Calculated properties

Task: estimate the revPBE result for Zn2SeTe (P3m1).
Answer: harmonic average of the effective mass of holes over crystal directions 0.220 mₑ

Q: What does PBE+D3(BJ) give for Hf3S4Se2 (#8) (-0.5% biaxial strain in the (010) plane)?
A: The longest S–X distance (X = first-shell neighbor) is 2.547 Å and the lattice strain Δd/d0 of the (010) planes is 0.128 %.

Q: What does HSE06@PBE give for InGa2AlO6 (#8) (at 12 GPa)?
A: The calculated E_gap is 4.10 eV.

Q: What does SevenNet-0 (machine-learned potential) give for Ti3Fe5 (#229) (-3% biaxial strain in the (001) plane, other dimensions held)?
A: The ΔE vs. the undeformed cell is 35.28 meV/atom and the avg. in-plane stress (+ = tension) is -15.91 GPa.